intermetallic Sr3Ga2Al2 (space group No. 12), Cd(Al), substitution level 1/8 | r2SCAN+rVV10 | substitutional energy: 0.25 eV